HSE06+D3(BJ) gives an undercoordinated O with one Al neighbor near the interface of amorphous Al2O3 on monolayer WSe2 (1.0 Å from interface 2 on the amorphous Al2O3 side) (remark: one site in one model; one charge is only metastable; a nearby site is lower; a lower state of another sort isn't counted; the defect moves or rebonds away from this site; not converged with the cell's size; this method missed its lab check) an energy separation from the monolayer WSe2 VBM up to the (+1/-1) transition level of -0.20 eV, a transition level below conduction band of monolayer WSe2 (+1/-1) of 1.95 eV, a (+1/-1) charge transition level above the a-Al2O3 VBM of 2.02 eV and a (+1/-1) charge transition level below the CBM of amorphous Al2O3 of 3.42 eV.
TASK gives an interstitial H atom close to the interface of amorphous HfO2 with single-layer WSe2 (0.3 Å into the monolayer WSe2 from interface 1, bonded to 1 O at charge +1, bonded to 1 Hf at charge -1) (remark: one site in one model; one charge is only metastable; its depth differs with its charge; the same calculation in HSE06 missed its lab check) an energy separation from the monolayer WSe2 VBM up to the (+1/0) transition level of 2.72 eV and an energy separation from the monolayer WSe2 VBM up to the (0/-1) transition level of -0.36 eV.